Calculated properties

V5Cr (No. 65), (100) facet, d_slab = 4.1 Å by r²SCAN+rVV10 -> DOS within ~0.2 eV of E_F 1.495 states/eV per atom
Ti4W4C5 (No. 160), titanium-site vanadium (3-fold site), on 1 of 8 sublattice sites by DFT (r2SCAN) -> substitution energy E_sub 0.82 eV
RhAsS (No. 198), (001) facet, d_slab = 14.4 Å by hybrid DFT (HSE06) -> average distance from each atom to its closest neighbor 2.302 Å, height difference between the highest and lowest nuclei in the film 12.83 Å, shortest interatomic contact 2.228 Å
Cs4KH5, (11-20)-cut slab, film thickness ~9 Å, plane indexed on the ordered lattice, Tl replacing the outermost Cs atoms by DFT (PBEsol) -> electron affinity 2.16 eV